Computed values

Compound  Space group  System  Theory  Result  experiment
ThTe₂ (101̄0)  P6₃/m, hexagonal  -  r2SCAN+rVV10  E_surf 0.36 J/m^2  -
UAu₄Cd₂  I4/mmm, tetragonal  -  DFT (r2SCAN)  density 14.63 g/cm³; signed distance to the hull of all other phases (positive above) -43 meV per atom; E_coh per atom 3.41 eV per atom; density of states at the Fermi level 0.48 per eV per atom  -
TlSc₂InS₄  P6̄m2, hexagonal  -  r2SCAN+rVV10  formation enthalpy -1.55 eV per atom  -
Sr₂CoO₄  I4/mmm, tetragonal  neutral O monovacancy (V_{O}), in the oxygen-rich limit  r2SCAN+U  ΔEf 1.23 eV  -
In₄As₃Sb under −1% strain  -  -  HSE with spin-orbit coupling, exact exchange interpolated by composition  energy offset of the lowest satellite valley (X or L) 0.944 eV  -
NaB5C  P4mm  -  DFT (r2SCAN)  net spin moment 0.00 μB/atom  -
Na2Be2O3  P21/c  -  DFT (r2SCAN)  density 2.98 g/cm³; signed distance to the hull of all other phases (positive above) 16 meV per atom; E_coh per atom 4.93 eV per atom  -
YAl2Si2  P-3m1  (01-11) surface  DFT (r2SCAN)  E_surf 0.86 J/m^2  -
PaRhSi₃  I4mm, tetragonal  -  DFT (r2SCAN)  calculated band gap 0.00 eV  -
CsBaPt₄ (111)  F4̄3m, cubic  same orientation, cut at a different position  r2SCAN+rVV10  E_surf 0.98 J/m^2  -
MgNbN2  R-3m  -  DFT (r2SCAN)  density 5.78 g/cm³; E_coh per atom 5.65 eV per atom; density of states at the Fermi level 0.30 per eV per atom  -
scheelite-type HfSiO₄  -  -  DFT (r2SCAN)  density 7.74 g/cm³; signed distance to the hull of all other phases (positive above) 71 meV per atom; E_coh per atom 7.12 eV per atom  density = 7.76 g/cm³ (scheelite type)
Al₂TeSe  P2₁/m, monoclinic  -  r2SCAN+D4  density 3.78 g/cm³; signed distance to the hull of all other phases (positive above) 40 meV per atom  -
Pd5InP  P4/mmm  (112) surface  RPBE  energy of adsorption of CH₃ (GGA-RPBE) 1.08 eV  -
YOCl  R-3m  -  hybrid DFT (HSE06)  calculated band gap 5.80 eV  -
Li2Si2O5  Ccc2  -  DFT (r2SCAN)  density 2.46 g/cm³; signed distance to the hull of all other phases (positive above) -2 meV per atom; E_coh per atom 5.80 eV per atom  density = 2.454 g/cm³ (orthorhombic)